formula	system	functional	remark	result
arsenic substituted for silicon at the (011) twin boundary in MnP-structured NiSi	solute coverage of one atom per 0.66 nm²	RPBE	not checked against measurements	free-surface minus interface segregation energy per solute atom (Rice-Wang, negative = embrittling), with the most stable site on either fracture surface -1.26 eV
W at the coincidence interface of Mo(110) with bcc Ta(110)	one solute atom per 0.63 nm², matched at 9:8 surface cells, rotated by 19.5°, Ta strained by 1.1% and 1.1%	DFT-r2SCAN	this method missed its lab check; an idealized interface, with no sites tried inside the Ta; an atom of the conductor has entered the other material	Rice-Wang change in work of separation per solute atom, solute on the Ta fracture surface (negative if embrittling) 1.88 eV; ΔW_sep per unit area, solute staying with the Ta slab on separation 0.48 J/m^2
S substituting for Al at the coincidence interface of Al3Sc(111) with Si-terminated 3C-SiC(111)	solute coverage 1 atom per 1.16 nm², 4:13 coincidence cell, 13.9° rotation, SiC strained 4.1% and 4.1%	RPBE	the same calculation in r2SCAN missed its lab check; an idealized interface, with no sites tried inside the SiC; the conductor would break within itself first	Rice-Wang change in work of separation per solute atom, solute on the Al3Sc fracture surface (negative if embrittling) -0.07 eV
B at the Mo(110)/TaN(0001) coincidence interface with N-terminated WC-type TaN	solute coverage 1 atom per 1.05 nm², 15:14 coincidence cell, 0.4° rotation, TaN strained 1.4% and -0.7%	DFT-r2SCAN	this method missed its lab check; an idealized interface, with no sites tried inside the TaN; the fracture surfaces are metastable	Rice-Wang change in work of separation per solute atom, solute on the Mo fracture surface (negative if embrittling) -0.76 eV; ΔW_sep per unit area, solute staying with the Mo slab on separation -0.12 J/m^2
F at the Σ3 (112)[1-10] symmetric tilt grain boundary in fcc Rh	one solute atom per 0.71 nm²	DFT-r2SCAN	only its sign was checked against measurements	change in ideal work of separation per segregant atom, Rice-Wang thermodynamic model, segregant remaining at its as-fractured site (negative if embrittling) -1.64 eV; change in work of separation per unit area (solute left in its as-cleaved position) -0.37 J/m^2
interfacial Cr in the Cu(111)/Al2O3(0001) coincidence interface (alpha polymorph of Al2O3, O-terminated)	solute coverage 1 atom per 0.72 nm², 13:4 coincidence cell, 13.9° rotation, Al2O3 strained -4.2% and -4.2%	RPBE	the same calculation in r2SCAN missed its lab check; an idealized interface, with no sites tried inside the Al2O3; a lower, rearranged form isn't counted; the host has moments that may be an artifact; the conductor would break within itself first; the fracture surfaces are metastable; the bare oxygen-rich face may have a lower form	Rice-Wang change in work of separation per solute atom, solute on the Cu fracture surface (negative if embrittling) 3.21 eV
Cl segregated at the Σ9 (114)[1-10] symmetric tilt grain boundary in bcc Mo	solute coverage of one atom per 0.84 nm²	DFT-PBEsol	only its sign in r2SCAN was checked against measurements	free-surface minus interface segregation energy per solute atom (Rice-Wang, negative = embrittling), with the most stable site on either fracture surface -3.58 eV
O at the coincidence interface of Ru(0001) with O-terminated α-quartz SiO2(0001)	solute coverage 1 atom per 0.82 nm², 13:4 coincidence cell, 13.9° rotation, SiO2 strained -0.9% and -0.9%	DFT-r2SCAN	this method missed its lab check; an idealized interface, with no sites tried inside the SiO2; the fracture surfaces are metastable; the bare oxygen-rich face may have a lower form	Rice-Wang change in work of separation per solute atom, solute on the Ru fracture surface (negative if embrittling) -0.89 eV; ΔW_sep per unit area, solute staying with the Ru slab on separation -0.17 J/m^2
interstitial O at the Si-terminated CoSi2(111)–Ta-terminated WC-type TaN(0001) coincidence boundary	solute coverage 1 atom per 0.86 nm², 7:12 coincidence cell, 10.9° rotation, TaN strained -2.2% and -2.2%	DFT-PBEsol	the same calculation in r2SCAN missed its lab check; an idealized interface, with no sites tried inside the TaN; the conductor would break within itself first	Rice-Wang change in work of separation per solute atom, solute on the CoSi2 fracture surface (negative if embrittling) 0.03 eV
Cl on the Rh site at the coincidence interface between RhAl(110) and O-terminated α-quartz SiO2(0001)	interfacial solute density of one atom per 1.25 nm², 10:6 surface cells in coincidence at 0°, SiO2 side strained by 0.9% and -1.1%	DFT-r2SCAN	this method missed its lab check; an idealized interface, with no sites tried inside the SiO2; the partner has distorted; a lower, rearranged form isn't counted; the conductor would break within itself first; the fracture surfaces are metastable; the bare oxygen-rich face may have a lower form	Rice-Wang change in work of separation per solute atom, solute on the RhAl fracture surface (negative if embrittling) 0.65 eV; shift in the work of separation per unit interface area due to segregation, for cleavage leaving the solute on RhAl 0.08 J/m^2
Sn at the coincidence interface of Cu(111) with Al-terminated wurtzite AlN(0001)	one solute atom per 0.72 nm², matched at 13:9 surface cells, rotated by 13.9°, AlN strained by -2.2% and -2.2%	DFT-PBEsol	the same calculation in r2SCAN missed its lab check; an idealized interface, with no sites tried inside the AlN; the conductor would break within itself first	Rice-Wang change in work of separation per solute atom, solute on the Cu fracture surface (negative if embrittling) -1.14 eV
substitutional Zn on Si sites at the (112)[1-10] symmetric tilt grain boundary of C11b-MoSi2	solute coverage of one atom per 0.82 nm²	DFT-r2SCAN	not checked against measurements	free-surface minus interface segregation energy per solute atom (Rice-Wang, negative = embrittling), with the most stable site on either fracture surface -0.11 eV; change in the Griffith work of interfacial separation due to the solute (most stable site on either fracture surface) -0.02 J/m^2; free-surface segregation energy ΔE_seg^FS in MoSi2, relative to the solute on a substitutional bulk site, for the most stable site on either fracture surface (negative = segregation favored) -0.37 eV
Ir(111)/bcc Ta(110) CSL heterointerface containing N	area per solute 0.77 nm², surface cell ratio 6:5, relative rotation 19.5°, residual Ta strain 0.8% / -1.3%	RPBE	the same calculation in r2SCAN missed its lab check; an idealized interface, with no sites tried inside the Ta; the conductor would break within itself first	Rice-Wang change in work of separation per solute atom, solute on the Ir fracture surface (negative if embrittling) 1.50 eV
Co-doped (10-12)[1-210] symmetric tilt GB in hcp Ru	solute coverage of one atom per 0.69 nm²	DFT-PBEsol	only its sign in r2SCAN was checked against measurements	change in ideal work of separation per segregant atom, Rice-Wang thermodynamic model, segregant remaining at its as-fractured site (negative if embrittling) 0.35 eV
Ti at the coincidence heterointerface of Rh(111) on Si-terminated 3C-SiC(111)	solute coverage 1 atom per 0.75 nm², 4:3 coincidence cell, 30° rotation, SiC strained 0.7% and 0.7%	DFT-PBEsol	the same calculation in r2SCAN missed its lab check; an idealized interface, with no sites tried inside the SiC; the conductor would break within itself first	Rice-Wang change in work of separation per solute atom, solute on the Rh fracture surface (negative if embrittling) -0.29 eV
Cl at the coincidence interface of Cu(111) with Si-terminated 3C-SiC(111)	one solute atom per 0.72 nm², matched at 13:9 surface cells, rotated by 13.9°, SiC strained by -1.4% and -1.4%	DFT-r2SCAN	this method missed its lab check; an idealized interface, with no sites tried inside the SiC; the conductor would break within itself first; includes a transfer of charge that parted faces wouldn't have	Rice-Wang change in work of separation per solute atom, solute on the SiC fracture surface (negative if embrittling) -3.52 eV; shift in the work of separation per unit interface area due to segregation, for cleavage leaving the solute on SiC -0.78 J/m^2
B substituting for Si at the metastable form of the coincidence interface of C54 TiSi2(001) with N-terminated wurtzite AlN(000-1)	a single solute atom per 0.79 nm², 4:9 in-plane cell ratio, misoriented by 0.1°, AlN strained 2.5%/1.9%, shortest axis taken as a and longest as c	RPBE	the same calculation in r2SCAN missed its lab check; an idealized interface, with no sites tried inside the AlN; the clean interface may be only metastable; the conductor would break within itself first	Rice-Wang change in work of separation per solute atom, solute on the TiSi2 fracture surface (negative if embrittling) -0.24 eV
silver at the coincidence-site-lattice interface between copper (111) and tantalum-terminated rock-salt TaN(111)	solute coverage 1 atom per 0.72 nm², 13:9 coincidence cell, 13.9° rotation, TaN strained -2.3% and -2.3%	RPBE	the same calculation in r2SCAN missed its lab check; an idealized interface, with no sites tried inside the TaN; the partner has distorted; the conductor would break within itself first	Rice-Wang change in work of separation per solute atom, solute on the Cu fracture surface (negative if embrittling) -0.31 eV
As substituting for Si at the Σ5 (310)[001] symmetric tilt grain boundary in fluorite NiSi2	solute coverage of one atom per 0.92 nm²	DFT-PBEsol	not checked against measurements; the fracture surfaces are metastable; the cut leaves faces that lie above the crystal's plain ones	free-surface minus interface segregation energy per solute atom (Rice-Wang, negative = embrittling), with the most stable site on either fracture surface -0.96 eV
Zn at the coincidence-type interphase boundary between (111)-oriented Cu and (0001)-oriented, Ta-terminated trigonal Ta2N	solute coverage 1 atom per 0.72 nm², 13:9 coincidence cell, 13.9° rotation, Ta2N strained -1.2% and -1.2%	DFT-r2SCAN	this method missed its lab check; an idealized interface, with no sites tried inside the Ta2N; the conductor would break within itself first	Rice-Wang change in work of separation per solute atom, solute on the Cu fracture surface (negative if embrittling) -0.19 eV; ΔW_sep per unit area, solute staying with the Cu slab on separation -0.04 J/m^2
hydrogen at the coincidence interface joining Cu(111) to a graphene bilayer	solute coverage of one atom per 0.66 nm², surface unit cells matched 12:13, relative rotation 16.1°, -1.5% and -1.5% strain on graphene	r2SCAN+rVV10	the same calculation in r2SCAN missed its lab check; an idealized interface, with no sites tried inside the graphene	Rice-Wang strengthening energy η per solute atom (η < 0 for embrittlement, solute on the graphene side after separation) 1.77 eV; change in the work of separation per area (solute on the graphene fracture surface) 0.43 J/m²
S substituting for Al at the metastable form of the coincidence interface of Al-terminated θ-CuAl2(001) with Ta-terminated WC-type TaN(0001)	solute coverage 1 atom per 1.08 nm², 3:15 coincidence cell, 15° rotation, TaN strained 0.1% and -3.7%	DFT-PBEsol	the same calculation in r2SCAN missed its lab check; an idealized interface, with no sites tried inside the TaN; the clean interface may be only metastable; the fracture surfaces are metastable; the conductor would break within itself first	Rice-Wang change in work of separation per solute atom, solute on the CuAl2 fracture surface (negative if embrittling) -2.28 eV
copper solute at the Σ7 CSL symmetric tilt boundary (321)[-111] in fcc aluminum	solute coverage of one atom per 1.19 nm²	DFT-r2SCAN	only its sign was checked against measurements	change in ideal work of separation per segregant atom, Rice-Wang thermodynamic model, segregant remaining at its as-fractured site (negative if embrittling) 0.36 eV; change in work of separation per unit area (solute left in its as-cleaved position) 0.05 J/m^2
S at the Σ13 (431)[-111] symmetric tilt grain boundary in fcc Cu	solute coverage of one atom per 0.98 nm²	DFT-r2SCAN	only its sign was checked against measurements	free-surface minus interface segregation energy per solute atom (Rice-Wang, negative = embrittling), with the most stable site on either fracture surface -1.52 eV; change in the Griffith work of interfacial separation due to the solute (most stable site on either fracture surface) -0.25 J/m^2